DFT results

compound; space group; functional; mixing enthalpy with respect to R3m Mg₃AlGaO₆ and R3m Mg₃AlScO₆ [meV per atom]
Mg6Al2ScGaO12; Pm; PBEsol; -3.242